We ran r2SCAN on Fe₃CoRh₄ (Im-3m) and found that its shear modulus G is 96 GPa and its elastic modulus is 251 GPa.
When Bi₃AsTe₃ (P2₁/m) is calculated with r²SCAN+D4, the shear modulus G is 21 GPa and the elastic modulus is 52 GPa.
When zinc-blende MnN (F-43m) is calculated with PBEsol, the shear modulus G is 33 GPa and the elastic modulus is 97 GPa.
We ran r²SCAN+rVV10 on Zr₅O₂N₄I₄ (P-3m1) and found that its shear modulus G is 28 GPa and its elastic modulus is 73 GPa.